Simulation summary

We ran mTASK on the (110) surface of monoclinic Ge5Te6 in C2/m, monoclinic (slab thickness = 11.6 Å) and found that its ionization potential (IP) is 4.61 eV. We ran rVV10 on a sheet of La2PbI2 in P-3m1 (3 layers) and found that its ionization potential (IP) is 4.45 eV.